Crystal & Symmetry & Functional & Result \\
\hline
USn2Se4 & Pbam & r2SCAN+rVV10 & valence-band effective DOS at 300 K 2.3e+20 cm^-3; splitting between the top valence band and the next same-spin band 0.00 eV; absolute energy difference between the majority- and minority-spin VBMs 0.34 eV \\
orthorhombic BaDy2CoO5 & Immm, No. 71 & r2SCAN+U & splitting between the top valence band and the next same-spin band 0.17 eV \\
cubic Ni2AuIn & Fm-3m, No. 225 & DFT-r2SCAN & electronic DOS at the Fermi energy 0.55 per eV per atom \\
tetragonal KTlMg2F6 & P4/mmm, No. 123 & DFT-HSE06 & calculated smallest valence-to-conduction band separation at the same k-point 5.83 eV; calculated energy gap including spin-orbit interaction 5.54 eV; calculated lowest direct bandgap including spin-orbit interaction 5.54 eV \\